Computed values

Task: estimate the a collision-limit estimate on PBE0-D3(BJ) result for the gas-phase reaction HfEt2 → HfEt + Et (remark: not checked against measurements).
Answer: log10 of an upper bound on the high-pressure rate constant in s⁻¹ (200 °C) -11.3, log10 of an upper bound on the high-pressure rate constant in s⁻¹ (300 °C) -6.0 and log10 of an upper bound on the high-pressure rate constant in s⁻¹ (400 °C) -2.3